At the r2SCAN+rVV10 level, wurtzite AlN with 16.7% In on the cation sublattice (relaxed lattice parameters and positions (zero stress), one Al40In8N48 SQS, no configurational averaging) shows a piezoelectrically stiffened longitudinal sound velocity along the c axis of 9.60 km s⁻¹.
According to r2SCAN meta-GGA, Ca and Zr co-doped wurtzite GaN (8.33% and 8.33% of cation sites, respectively) ((0001) film, in-plane biaxial strain -2%, a single quasi-random Ga40Ca4Zr4N48 configuration) (remark: not checked against measurements) has a piezoelectrically stiffened longitudinal sound velocity along the c axis of 7.59 km s⁻¹.
According to DFT (PBEsol), Zn and Si co-doped wurtzite AlN (8.33% and 8.33% of cation sites, respectively) ((0001) film, in-plane biaxial strain -3%, a single quasi-random Al40Zn4Si4N48 configuration) (remark: not checked against measurements) has a piezoelectrically stiffened longitudinal sound velocity along the c axis of 11.02 km s⁻¹.
At the r2SCAN+rVV10 level, wurtzite GaN with 33.3% In on the cation sublattice ((0001) film, in-plane biaxial strain +3%, a single quasi-random Ga32In16N48 configuration) (remark: not checked against measurements) shows a piezoelectrically stiffened longitudinal sound velocity along the c axis of 6.79 km s⁻¹.
According to r2SCAN meta-GGA, wurtzite GaN with Gd on 16.7% of the cation sites ((0001) film at -2% biaxial strain, one quasi-random Ga40Gd8N48 cell) (remark: not checked against measurements) has a piezoelectrically stiffened longitudinal sound velocity along the c axis of 6.92 km s⁻¹.
According to DFT-LDA, wurtzite GaN with 33.3% Sb on the cation sublattice (relaxed lattice parameters and positions (zero stress), one Ga32Sb16N48 SQS, no configurational averaging) (remark: not checked against measurements) has a piezoelectrically stiffened longitudinal sound velocity along the c axis of 5.06 km s⁻¹.
At the r2SCAN meta-GGA level, wurtzite Ga0.75Sc0.25N with 8.33% La on the cation sublattice (relaxed lattice parameters and positions (zero stress), one Ga32Sc12La4N48 SQS, no configurational averaging) (remark: not checked against measurements) shows a piezoelectrically stiffened longitudinal sound velocity along the c axis of 6.76 km s⁻¹.
According to r2SCAN meta-GGA, Mg and Ti co-doped wurtzite GaN (8.33% and 8.33% of cation sites, respectively) ((0001) film, in-plane biaxial strain +2%, a single quasi-random Ga40Mg4Ti4N48 configuration) (remark: not checked against measurements) has a piezoelectrically stiffened longitudinal sound velocity along the c axis of 7.57 km s⁻¹.
At the DFT-LDA level, Be and Sn co-doped wurtzite AlN (16.7% and 16.7% of cation sites, respectively) (relaxed lattice parameters and positions (zero stress), one Al32Be8Sn8N48 SQS, no configurational averaging) shows a piezoelectrically stiffened longitudinal sound velocity along the c axis of 9.28 km s⁻¹.
According to r2SCAN meta-GGA, wurtzite Ga0.75Sc0.25N with 4.17% Lu on the cation sublattice (relaxed lattice parameters and positions (zero stress), one Ga34Sc12Lu2N48 SQS, no configurational averaging) (remark: not checked against measurements) has a piezoelectrically stiffened longitudinal sound velocity along the c axis of 6.99 km s⁻¹.
At the DFT (PBEsol) level, wurtzite AlN with Be on 2.08% of the cation sites and O on 2.08% of the anion sites (relaxed lattice parameters and positions (zero stress), one Al47BeN47O SQS, no configurational averaging) shows a piezoelectrically stiffened longitudinal sound velocity along the c axis of 10.84 km s⁻¹.
According to r2SCAN meta-GGA, wurtzite Al0.67Sc0.33N with 16.7% La on the cation sublattice ((0001) film, in-plane biaxial strain +2%, a single quasi-random Al24Sc16La8N48 configuration) (remark: not checked against measurements) has a piezoelectrically stiffened longitudinal sound velocity along the c axis of 7.26 km s⁻¹.
According to DFT (PBEsol), wurtzite GaN with 8.33% B on the cation sublattice ((0001) film, in-plane biaxial strain -2%, a single quasi-random Ga44B4N48 configuration) (remark: not checked against measurements) has a piezoelectrically stiffened longitudinal sound velocity along the c axis of 8.35 km s⁻¹.
At the r2SCAN meta-GGA level, wurtzite Al0.67Sc0.33N with 16.7% B on the cation sublattice ((0001) film, in-plane biaxial strain -1%, a single quasi-random Al24Sc16B8N48 configuration) (remark: not checked against measurements) shows a piezoelectrically stiffened longitudinal sound velocity along the c axis of 8.68 km s⁻¹.
At the DFT-LDA level, Al0.67Sc0.33N:P (wurtzite, 2.08% of anion sites substituted) (relaxed lattice parameters and positions (zero stress), one Al32Sc16PN47 SQS, no configurational averaging) shows a piezoelectrically stiffened longitudinal sound velocity along the c axis of 8.58 km s⁻¹.
At the r2SCAN meta-GGA level, wurtzite GaN with 8.33% Lu on the cation sublattice ((0001) film, in-plane biaxial strain +1%, a single quasi-random Ga44Lu4N48 configuration) (remark: not checked against measurements) shows a piezoelectrically stiffened longitudinal sound velocity along the c axis of 7.19 km s⁻¹.